DFT results

compound, system, functional, remark, E_act vs. separately adsorbed reactants [eV]
reaction Rh(acac)(cod)* + O* → Rh(cod)* + CH3C(O)2CHC(CH3)O* on Rh(211) precovered with 7.9 O per nm², "1.78 nm² cell, acac: acetylacetonate, cod: 1,5-cyclooctadiene", RPBE//rev-vdW-DF2, "the surface itself rearranges; the layer rearranges into a higher form than its reference, and a lower one may exist; only an estimate, as no saddle converged", 2.92